At the HSE06 on r2SCAN geometries level, a Ga atom (bonded to 4 O; 2.31 Å from the defect) at interstitial H (charge +1; as a hydroxyl; nearest metals Ga at 2.3 Å, Ga at 2.5 Å, Zn at 2.6 Å, Ga at 2.6 Å and Zn at 3.1 Å) in amorphous GaZnO_x (Ga/Zn = 5/1) (remark: such values missed their lab check; a learned potential made the glass) shows a quadrupole coupling C_Q of ⁷¹Ga of -25.6 MHz.
At the HSE06 on r2SCAN geometries level, a Ga atom (bonded to 4 O; 3.76 Å from the defect) at an O vacancy holding two H (charge 0; as two H on metals; the missing O was bonded to 3 Ga; nearest metals Ga at 1.8 Å, Ga at 1.9 Å, Ga at 2.0 Å, Ga at 2.8 Å and Ga at 3.2 Å) in glassy Ga₂O₃ (remark: such values missed their lab check; a learned potential made the glass) shows a quadrupole coupling C_Q of ⁷¹Ga of 17.1 MHz.
At the LAK on r2SCAN geometries level, a Ga atom (bonded to 4 O; to 5 O without the defect; 2.40 Å from the defect) at an O vacancy (charge +2; the missing O was bonded to 1 In and 2 Ga; nearest metals Ga at 2.4 Å, In at 2.5 Å, Ga at 3.4 Å, In at 3.4 Å and Ga at 3.4 Å) in amorphous In-Ga-Zn-O (In:Ga:Zn = 2:3:1) (remark: such values missed their lab check; a learned potential made the glass; includes a lasting rearrangement of the glass) shows a quadrupole coupling C_Q of ⁷¹Ga of 20.4 MHz.
At the HSE06 on r2SCAN geometries level, a Ga atom (bonded to 4 O; to 5 O without the defect; 2.04 Å from the defect) at an O vacancy (charge +2; the missing O was bonded to 2 In, 1 Ga and 1 Zn; nearest metals Ga at 2.0 Å, In at 2.1 Å, Zn at 2.2 Å, In at 2.2 Å and In at 3.4 Å) in amorphous In-Ga-Zn-O (In:Ga:Zn = 3:2:1) (remark: such values missed their lab check; a learned potential made the glass; the sign means little, as η is near 1) shows a quadrupole coupling C_Q of ⁷¹Ga of -25.8 MHz.
At the r2SCAN with semicore states level, a Ga atom (bonded to 4 O at 1.78 to 1.88 Å) in amorphous Ga-Zn oxide (Ga:Zn = 1:1) (defect-free, quenched sample 4) (remark: such values missed their lab check; a learned potential made the glass) shows a quadrupole coupling C_Q of ⁷¹Ga of -17.6 MHz.
At the r²SCAN level, a Ga atom (bonded to 4 O; 3.10 Å from the defect) at interstitial H (charge -1; as H on metal; nearest metals Ga at 1.6 Å, Zn at 1.8 Å, Ga at 3.0 Å, Ga at 3.1 Å and Ga at 3.2 Å) in amorphous GaZnO_x (Ga/Zn = 2/1) (remark: such values missed their lab check; a learned potential made the glass; usually not the lowest form at this charge; includes a lasting rearrangement of the glass) shows a quadrupole coupling C_Q of ⁷¹Ga of -22.7 MHz and a field-gradient asymmetry η of 0.36.
According to r²SCAN, a Ga atom (bonded to 4 O; 3.20 Å from the defect) at interstitial H (charge -1; as H on metal; nearest metals In at 1.8 Å, In at 2.3 Å, In at 2.7 Å, In at 3.0 Å and Ga at 3.2 Å) in amorphous In-Ga-Zn-O (In:Ga:Zn = 3:1:1) (remark: such values missed their lab check; a learned potential made the glass; usually not the lowest form at this charge) has a quadrupole coupling C_Q of ⁷¹Ga of -15.6 MHz and a field-gradient asymmetry η of 0.89.
According to LAK on r2SCAN geometries, a Ga atom (bonded to 4 O; 3.60 Å from the defect) at interstitial H (charge +1; as a hydroxyl; nearest metals Ga at 2.4 Å, Ga at 2.5 Å, Ga at 2.7 Å, Ga at 2.7 Å and In at 3.5 Å) in amorphous InGaO_x (In/Ga = 1/5) (remark: such values missed their lab check; a learned potential made the glass; includes a lasting rearrangement of the glass) has a quadrupole coupling C_Q of ⁷¹Ga of 21.9 MHz.